Computed values

Calculations on cluster of 4 Cu atoms on W(110) (lowest heaped or upright form) with r2SCAN+rVV10 yield a minimum Cu–Cu distance within the cluster of 2.36 Å, a min. distance to a surface tungsten atom of 2.50 Å, an overall charge state of the cluster from Bader charge analysis of -0.65 e, a net Hirshfeld spin moment of the cluster of 0.0 μ_B and an adhesion energy relative to the free cluster frozen in its supported geometry (positive = bound) of 9.46 eV.
With PBEsol ΔSCF on r2SCAN geometries, we obtain for a Sn–vacancy defect pair (Sn_Ga–Va_Ga) in GaN (charge -2, atom: N with 3 Ga at 1.84 to 1.85 Å, 2.1 Å from the defect) (remark: such values missed their lab check) a N 1s core-electron binding energy shift (ΔCEBE) relative to the pristine lattice of -2.16 eV.
With r2SCAN+rVV10, we obtain for tetragonal (P42/nmc) ZrO2 with In on 12.5% of the cation sites and Nb on 12.5% of the cation sites (stress-free, one quasi-random Zr24In4Nb4O64 cell) a mass density ρ of 6.204 g/cm^3 and an effective polar optical phonon frequency of 187 cm^-1.
Calculations on the gas-phase reaction SiH3(OSiH3) → SiH3 + OSiH3 with PBE0-D3(BJ) yield an interatomic distance from silicon to the oxygen atom of the leaving ligand in the reactant of 1.635 Å, a sum of Wiberg-Mayer bond orders to the leaving ligand of 0.78, a relaxed bond force constant k_relaxed for the bond that dissociates of 467 N/m, a Bader charge of the leaving ligand in the reactant of -0.84 e and a non-ZPE-corrected dissociation energy to fragments in their unrelaxed geometries of 526 kJ mol⁻¹.
Calculations on a short-circuited CoSi2(001)/Hf0.5Zr0.5O2(001)/CoSi2(001) capacitor with a ferroelectric Pca2_1 film and Si-terminated electrodes (8 cation planes thick, ordered alloy, fluorite-type CoSi2 strained to fit the film, abrupt single-domain model, polarization counted from cubic fluorite, with 1 O removed for each outermost cation at its top interface, polarized toward the top interface, at the interface that the polarization points toward) with r2SCAN+rVV10 (remark: not checked against measurements; the electrode is strained by up to 5.1%; the film reconstructed here) yield a film–electrode spacing, measured from the outermost cations to the first electrode plane of 2.16 Å, an intralayer buckling of the electrode's 1st layer of 0.02 Å and a σ_Bader (electrode half next to the interface) of -6.27 e/nm².
Calculations on clean and atomically smooth fcc Rh(100) surface (primitive surface cell) with LAK + Boltzmann transport (remark: the same calculation in r2SCAN missed its lab check) yield a diffuse scattering fraction 1 - p (0 for specular scattering) of 0.456, a (ρ_film − ρ0)·t/2 for a thick film with two identical surfaces of 3.01 μΩ cm nm, a surface diffuseness 1 − p of the unrelaxed structure (0 = fully specular) of 0.468 and a Δρ·d per surface, thick-film limit, p = 0 of 6.60 μΩ cm nm.
With r2SCAN+rVV10, we obtain for polar orthorhombic (Pca21) HfO2 with Sc on 6.25% of the cation sites, compensating vacancies on 1.56% of the O sites and uncompensated vacancies on 3.12% of the O sites (stress-free, one quasi-random Hf30Sc2O61 cell) an effective number of nearest neighbors of Sc of 6.2, a mean bond distance of Sc to its bonded neighbours of 2.133 Å, an effective number of nearest neighbors of Hf of 6.5, a mean bond distance of Hf to its bonded neighbours of 2.124 Å, an effective number of nearest neighbors of O of 3.4 and a mean bond distance of O to its bonded neighbours of 2.124 Å.
With B3LYP-D4/C-PCM, we obtain for the intermediate in the aqueous cleavage of the Si-C bond of Si(OH)3-CH=CH2 (a cluster model of a low-k film, as made or after a plasma) by acid hydrolysis with H3O⁺ (3 further explicit waters, etchant at 1 mol/L, direct path with no adduct; at this point: with the bond whole) a silicon–carbon separation along the bond to the leaving group of 2.446 Å.